Computed values

| Formula | Symmetry | System | Method | Remark | Result |
|---|---|---|---|---|---|
| AlBN₂ | Imm2, no. 44 | Zn incorporated on the B sublattice (site 1 of 3), 25% Zn-doped | mTASK | doubtful | net spin moment of the cell 0.032 μB; largest spin moment on one atom 0.027 μB |
| HfS4Sn | - | P_S center (next to 1 Hf and 2 Sn) in a sheet, 12.5% P-doped | DFT (r2SCAN) | - | net spin moment of the cell 1 μB; largest spin moment on one atom 0.507 μB |
| Zn2Cr3GaSe8 | R-3m | neutral Cr vacancy, 28-atom cell | DFT-PBEsol | not the ground state; doubtful: the moment doesn't fit the electron count, so bands are partly filled on this k-mesh | net spin moment of the cell 12.7 μB; largest spin moment on one atom 2.834 μB |
| MgSSeZn | Pm | Ga_Zn center (next to 1 S and 3 Se), 12.5% Ga-doped | DFT (r2SCAN) | - | net spin moment of the cell 0.921 μB; largest spin moment on one atom 0.259 μB |
| AsBiIn2 | I-42d | Cd_In center, site fraction 1/16 | mBEEF | doubtful | net spin moment of the cell 0.459 μB; largest spin moment on one atom 0.043 μB |
| WO3 | P4/nmm | La substituting for W, 1 in 8 | SCAN+rVV10 | - | net spin moment of the cell 3 μB; largest spin moment on one atom 0.850 μB |
| AlBrI2 | Cm | neutral Al_i center, 36-atom supercell | PBEsol+D3 | - | net spin moment of the cell 1 μB; largest spin moment on one atom 0.111 μB |
| delafossite AgAlO2 | R-3m | Cu substituting for Al, 1 in 7 | WC | - | net spin moment of the cell 2 μB; largest spin moment on one atom 0.855 μB |
| indium monosulfide | Pnnm | Ca_In center, site fraction 1/16 | DFT-PBEsol | doubtful: it relaxed to a cell whose proportions differ from the given one's by over 8% | net spin moment of the cell 0.797 μB; largest spin moment on one atom 0.129 μB |
| CdCl6MnNa2 | R3 | neutral Mn_i center, 30-atom supercell | DFT (LDA) | - | net spin moment of the cell 20 μB; largest spin moment on one atom 4.274 μB |
| AgCuIn2Se2Te2 | C2 | Bi substituting for Te, 1 in 8 | DFT-PBEsol | doubtful | net spin moment of the cell 0.495 μB; largest spin moment on one atom 0.081 μB |
| MgO2 | Pa-3 | B substituting for O, 3.12% B | vdW-DF-cx | - | net spin moment of the cell 1 μB; largest spin moment on one atom 0.137 μB |
| Co3Sc2Zr | P4/mmm | Ta_Sc center, site fraction 1/8 | hybrid DFT (HSE06) | doubtful | net spin moment of the cell 6.96 μB |
| Cd3O8Sn2Zn | Pm | neutral Zn_Sn center (site 2 of 2), 28-atom supercell | optB88-vdW | - | net spin moment of the cell 0.000 μB; largest spin moment on one atom 0.000 μB |
| scheelite-type scandium vanadate | I41/a | Al_V center, site fraction 1/8 | DFT (r2SCAN) | - | net spin moment of the cell 2 μB; largest spin moment on one atom 0.328 μB |
| Ba2ZrPdO6 | Fm-3m | V substituting for Zr, 1 in 4 | mBJ | doubtful: the moment doesn't fit the electron count, so bands are partly filled on this k-mesh | net spin moment of the cell 0.764 μB; largest spin moment on one atom 0.246 μB |